According to r²SCAN, an O atom (bonded to 3 In and 1 Ga; 3.98 Å from the defect) at interstitial H (charge -1; as a hydroxyl; nearest metals Ga at 2.4 Å, In at 2.6 Å, Ga at 2.8 Å, In at 3.0 Å and In at 3.1 Å) in amorphous In-Ga oxide (In:Ga = 2:1) (remark: not checked against measurements; a learned potential made the glass; metals trap two of the electrons, and in HSE06 such forms are almost never as stable as charge +1; without the cell's charged background, about 0.2 eV higher per unit of positive charge; with the core hole its sign may differ) has an initial-state ΔBE(O 1s) vs. the O mean in the defect-free film of -0.04 eV and an O 1s binding energy shift in the initial-state approximation, relative to the same atom without the defect of -0.27 eV.